Simulation summary

Crystal, Symmetry, Case, Theory, Remark, Result
Σ7 (41-50) twin boundary in WC-type WC, -, -, DFT-PBEsol, not checked against measurements, GB energy 3.254 J/m2
reaction [Zn(H2O)6]²⁺ + C3H5O3⁻ ⇌ [Zn(C3H5O3)(H2O)5]⁺ + H2O in aqueous solution, -, "ligand, in any protonation state: L-lactate", ωB97M-V/SMD//B3LYP-D4 with 12 explicit outer waters plus a DLPNO-CCSD(T) correction found without them, the same calculation in ωB97M-V/SMD missed its lab check; the method's mean absolute error on like measurements is 2.3 log units, lg K for complex formation at 25 °C 4.3
an adlayer of OH on Al-terminated θ-CuAl2(001), -, 1.46 nm² cell, RPBE//rev-vdW-DF2, "not checked against measurements; the surface itself rearranges; at best metastable in rev-vdW-DF2; may be far too high, as forms that rebuild the surface were set aside", "ΔE_f per adsorbate at 16.4 nm^-2 vs. H2O(g) and H2(g), mean -0.84 eV"
"OH/NH-covered β-Si3N4(0001), with 6.0 OH nm⁻² and 6.0 NH nm⁻²", -, "H2 adsorbed on a full inhibitor layer of bis(dimethylamino)dimethylsilane (bound by SiMe2(NMe2)2 + H* → SiC4H12N* + C2H7N; 2.0 per nm²), 1.50 nm² supercell", r2SCAN+rVV10, the slab has a lower form, Δμ per cell on adsorption (positive for positive end outward) 0.01 e Å; ΔZPE for adsorption 0.02 eV; harmonic ΔS of adsorption at 250 °C and 1 bar -37 J/(mol K)
an isolated pair of neutral Ar and Ga atoms, -, "lowest electronic state found, relative to the separate atoms", scalar-relativistic r2SCAN, not checked against measurements, two-body interaction energy at 1.1 Å separation 61.34 eV; two-body interaction energy at 1.2 Å separation 41.43 eV; two-body interaction energy at 1.3 Å separation 27.99 eV; two-body interaction energy at 1.4 Å separation 18.99 eV; two-body interaction energy at 1.5 Å separation 12.97 eV; two-body interaction energy at 1.6 Å separation 8.936 eV
polar orthorhombic (Pca21) HfO2 with Lu on 6.25% of the cation sites and Nb on 6.25% of the cation sites, -, "unstressed, one Hf28Lu2Nb2O64 SQS, uniform polarization inversion, polar → tetragonal → reversed polar", DFT-PBEsol, not checked against measurements, "ferroelectric switching barrier 68.3 meV per formula unit; energy of the switched state referenced to the as-built state, dopants staying on the same sites -2.2 meV per formula unit; P_s = ΔP/2 along the c axis 54.6 μC/cm2"
BH* on Mo(321), -, surface cell area 1.11 nm², rev-vdW-DF2, -, surface work function at 23.4 adsorbates/nm² 4.85 eV; Bader net charge per adsorbed species (mean) at 23.4/nm² -0.26 e
zinc-blende GaAs, F-43m, "interstitial H, charge +1", DFT-r2SCAN, -, net Bader charge of one arsenic atom located 1.5 Å from the centre of the defect -0.22 e; net Bader charge of one gallium atom located 1.9 Å from the centre of the defect 0.66 e; average partial charge from Bader analysis of 3 gallium atoms 3.2 Å away from the defect center 0.66 e; average partial charge from Bader analysis of 3 arsenic atoms 3.2 Å away from the defect center -0.66 e; average partial charge from Bader analysis of 6 arsenic atoms 4.2 Å away from the defect center -0.66 e; average partial charge from Bader analysis of 4 gallium atoms 4.2 Å away from the defect center 0.67 e
Sr-doped monoclinic ZrO2 (P21/c) with Sr on 3.12% of cation sites and charge-compensating vacancies on 1.56% of O sites, -, "polar-phase (001) in-plane lattice, ε_∥ = -2%, this phase in its lowest-energy epitaxial orientation, single quasirandom Zr31SrO63 supercell", HSE06 on r2SCAN+rVV10 geometries, not checked against measurements, computed bandgap energy (counting any defect levels) 5.28 eV
two-atom system of uncharged In and Pb in free space, -, "μ < 0 if Pb is δ−, lowest-energy electronic solution found", scalar-relativistic r2SCAN, -, electric dipole moment at an internuclear distance of 2.6 Å -0.50 D
polar orthorhombic (Pca21) HfO2 with In on 6.25% of the cation sites and compensating vacancies on 1.56% of the O sites, -, "film orientation (111), +2% biaxial strain, Hf30In2O63 simulation cell, one quasi-random structure", r2SCAN+rVV10, -, "volume per cation 34.05 Å3; mean polar displacement of the anions from their fluorite sites 0.249 angstrom; (σ_xx + σ_yy)/2 with z along the plane normal, tensile positive 6.7 GPa"
gas-phase DEA reaction CF2ICF2I + e⁻ → CF2ICF2 + I⁻, -, "parent molecule: tetrafluoro-1,2-diiodoethane", CCSD(T)//ωB97X-D3(BJ), not checked against measurements, 0 K thermochemical limit for the reaction -0.78 eV
free-standing monolayer 1H-MoS2 with one Nb_Mo substitutional defect and one adsorbed Fe atom, -, -, r2SCAN+rVV10, not checked against measurements; the path crosses beside the opening, "ΔE‡ for passage through the sheet, relative to the landing site 2.69 eV"
reaction Co(CH3CH(CH2)CH3)Cl* → Co(CH3C(CH2)CH3)Cl* + H* on Al/Co-terminated CoAl(110), -, -, harmonic transition-state theory on r2SCAN+rVV10//rev-vdW-DF2, "the same calculation in rev-vdW-DF2 missed its lab check on barriers; the energy of spin polarization is rev-vdW-DF2's; the program warned about an electronic state; the barrier may be too low, as DFT didn't follow the whole path; the saddle is mainly another motion than the bond's breaking; the slab's lower magnetic state isn't used", decadic logarithm of the forward rate coefficient in s⁻¹ at 200 °C 10.3; decadic logarithm of the forward rate coefficient in s⁻¹ at 300 °C 10.8; decadic logarithm of the forward rate coefficient in s⁻¹ at 400 °C 11.1
amorphous InGaZnO4 quenched at 270 K/ps, -, "O atom (bonded to 1 In, 1 Ga and 1 Zn; 3.73 Å from the defect) at an O vacancy holding two H (charge 0; as two H on metals; the missing O was bonded to 2 Ga and 1 Zn; nearest metals Zn at 1.8 Å, Ga at 2.0 Å, Ga at 2.2 Å, In at 3.6 Å and Zn at 3.7 Å)", DFT-r2SCAN, not checked against measurements; a learned potential made the glass; includes a lasting rearrangement of the glass; with the core hole its sign may differ, "initial-state contribution to the O 1s binding energy shift from the average over O atoms in the defect-free film 0.18 eV; O 1s binding energy shift in the initial-state approximation, relative to the same atom without the defect -0.08 eV"
hexagonal GaN, No. 186, "IDB*-type inversion domain boundary on the (10-10) plane, 3% compressive strain normal to the plane, including the work done against the constant normal stress", LDA on r2SCAN geometries, not checked against measurements, fault energy per unit area 401 mJ/m²
the gas-phase reaction InF3(C2H4) → InF3 + C2H4, -, -, ωB97M-V//PBE0-D3(BJ), this method missed its lab check, bond dissociation enthalpy (BDE) at 298 K 72.5 kJ mol⁻¹; Gibbs free energy change of the reaction at 298 K and 1 bar 40 kJ mol⁻¹; Gibbs free energy change of the reaction at 500 K and 1 bar 15 kJ mol⁻¹; Gibbs free energy change of the reaction at 700 K and 1 bar -8 kJ mol⁻¹
wurtzite-type Al0.83Sc0.17N with indium substituted on 12.5% of the cation sites, -, "σ = 0, single SQS configuration, Al34Sc8In6N48", DFT-PBEsol, the same calculation in r2SCAN+rVV10 missed its lab check, square of the thickness-mode electromechanical coupling factor k_t 10.8 %
hydrogen interstitial (H_i) in a-In-Ga-Zn-O with In:Ga:Zn = 4:2:3, -, "structure 4, 168 atoms per cell", HSE06 + transition-state theory with r2SCAN prefactors, "a learned potential made the glass; the activation energy is too high, to judge by measurements", base-10 logarithm of the defect diffusivity in cm²/s at 100 °C in the +1 charge state -22.5; base-10 logarithm of the defect diffusivity in cm²/s at 200 °C in the +1 charge state -17.9; base-10 logarithm of the defect diffusivity in cm²/s at 300 °C in the +1 charge state -14.8; base-10 logarithm of the defect diffusivity in cm²/s at 400 °C in the +1 charge state -12.7
zinc-blende InAs, F-43m, "interstitial Cl, in the growth that favours it most, with chemical potentials relative to the elements of -1.71 eV for Cl", r2SCAN+rVV10 with HSE06 band edges, a lower state may be missing; not checked against measurements, "defect formation energy ΔH_D,q (q = +1, E_F = E_V) 1.84 eV; formation energy (E_F = E_g/2) 2.06 eV"
H atom adsorbed on Ru(0001) at a C2H5 precoverage of 3.9 nm⁻², -, surface cell area 1.02 nm², rev-vdW-DF2, this method missed its lab check on clean surfaces, formation energy relative to H2(g) -0.48 eV; adsorption energy difference from the bare surface (positive if weaker) 0.14 eV
pristine (100) surface of TiC, -, "full inhibitor layer of butanethiol (bound by BuSH → C4H9S* + H*), 1.21 nm² supercell, coverage of 2.5 molecules/nm²", rev-vdW-DF2//r2SCAN+rVV10, r2SCAN+rVV10 missed its lab check on layers' densities and losses, layer-averaged reaction energy per molecule -1.31 eV; energy change on re-adsorption of the most loosely bound inhibitor molecule -1.13 eV
bond scission of adsorbed CH2NH that gives CH2* and NH* on Si-terminated WSi2(112) with the tetragonal crystal structure, -, -, harmonic transition-state theory on rev-vdW-DF2, this method missed its lab check on barriers, "decadic logarithm of the forward rate coefficient in s⁻¹ at 200 °C -0.3; decadic logarithm of the forward rate coefficient in s⁻¹ at 300 °C 2.1; decadic logarithm of the forward rate coefficient in s⁻¹ at 400 °C 3.8; log10 γ at 300 °C, γ = reaction probability per gas-surface collision -0.3"
C2H2 adsorbed on the hydrogen-terminated Si0.5Ge0.5(100) surface with a (2×1) dimer reconstruction and a single H on each dimer atom, -, "coverage 0.82 per nm², reacted: 1 of its C on 1 Ge, 1 of its C on 1 Si, inserted into a surface bond, and in the surface 1 Ge-Si bond opened", ωB97M-V//r2SCAN+rVV10, not checked against measurements; one random arrangement of the alloy; other products may be lower, energy change on reactive adsorption of the gas-phase molecule (negative if exothermic) -1.84 eV
the gas-phase dissociation FeF(CO)4⁺ → FeF(CO)3⁺ + CO, -, -, ωB97M-V//ωB97X-D3(BJ), not checked against measurements; far from the other functionals; a ground state's spin is unsure, ΔE_diss(0 K) 0.50 eV
cubic ZrN, No. 225, "randomly distributed substitutional O on N sites, 12.0 defects per 100 lattice sites, i.e. 24% of the N sublattice", DFT-PBEsol, -, "electronic density of states at the Fermi energy, N(E_F) 0.33 states/(eV atom)"
amorphous In-Ga oxide (In:Ga = 1:1), -, "Ga atom (bonded to 4 O; 3.78 Å from the defect) at an O vacancy holding one H (charge -1; as H on metal; the missing O was bonded to 2 In and 1 Ga; nearest metals In at 1.8 Å, In at 2.1 Å, Ga at 2.1 Å, In at 3.7 Å and Ga at 3.7 Å)", HSE06 on r2SCAN geometries, "such values missed their lab check; a learned potential made the glass; metals trap two of the electrons, and in HSE06 such forms are almost never as stable as charge +1", NQCC C_Q for Ga-71 22.5 MHz
OH adsorbate on Si-terminated CoSi2(111) bearing 10.8 O atoms nm⁻², -, surface cell area 1.12 nm², optB88-vdW//rev-vdW-DF2, the same calculation in rev-vdW-DF2 missed its lab check on clean surfaces; the surface itself rearranges; the layer rearranges into a lower form than its reference; an adsorbed state may be short-lived; the layer has a lower arrangement that the search missed; may include a further rebuilding of the surface, formation energy relative to H2O(g) and H2(g) -1.88 eV; adsorption energy difference from the bare surface (positive if weaker) -1.12 eV
the gas-phase ligand exchange GeCl4 + BH3 → GeHCl3 + BH2Cl, -, -, CCSD(T)//ωB97X-D3(BJ), "not checked against measurements; its basis overbinds saddles with such heavy atoms, so the barrier is probably too low", H(TS) − H(separated reactants) at 298 K on the singlet (S = 0) surface 51.2 kJ mol⁻¹
intermediate in the aqueous cleavage of the Si-O bond of Si(NHSiH3)2(OH)-OSiH3 (a cluster model of silicon oxynitride) by water, -, "3 further explicit waters, in pure water, associative path; at this point: adduct", ωB97M-V/SMD//B3LYP-D4, -, Si(central)–O(leaving) Wiberg index 0.50; IAO partial charge of the central Si 1.78 e; IAO-derived partial atomic charge on the O being displaced -1.02 e
ferroelectric TaLiO3, -, Zn in an interstitial position (Zn_i), DD-RSH-CAM, a lower state may be missing; the guest may have taken a host atom's site; a further charge may be stable; this method missed its lab check, upper limit of the stable charge-state range 2 e
amorphous 2:1:1 indium-gallium-zinc oxide, -, "O atom (of a hydroxyl; neighbours Zn at 2.01 Å (which has 4 O), In at 2.29 Å (6 O), In at 2.40 Å (5 O); H at 0.993 Å; 0.99 Å from the defect) at interstitial H (charge +1; as a hydroxyl; nearest metals Zn at 2.3 Å, Zn at 2.3 Å, In at 2.6 Å, Ga at 2.8 Å and In at 3.0 Å), smeared by 1 eV, energy axis anchored to the peak position measured for ZnO", r2SCAN with half a core hole, such values missed their lab check; a learned potential made the glass, rising-edge energy at 0.25 Mb in the O K-edge absorption spectrum 533.25 eV; O K-edge absorption centroid position in the 528–548 eV window 539.61 eV; location of the 1st of 2 maxima in the O K-edge absorption cross-section 535.7 eV; O K-edge absorption peak energy (2nd of 2 peaks) 540.3 eV